Hf₃VC₄ in Pm-3m, substitutional tungsten on the hafnium site, substitution level 1/12 by DFT (PBEsol) → near-Fermi-level density of states (DOS, window half-width ≈ 0.4 eV) 0.350 states/eV per atom
LaCoIr in Imma by rMS-RPBEl → near-Fermi-level density of states (DOS, window half-width ≈ 0.4 eV) 1.112 states/eV per atom
In2Ga6N7Sb in Pm, neutral Ga-on-In antisite (2-fold site), 32-atom cell by r2SCAN meta-GGA → near-Fermi-level density of states (DOS, window half-width ≈ 0.4 eV) 0.102 states/eV per atom
ZnC in P-3m1, substitutional silicon on the carbon site, substitution level 1/18 by HISS → near-Fermi-level density of states (DOS, window half-width ≈ 0.4 eV) 0.139 states/eV per atom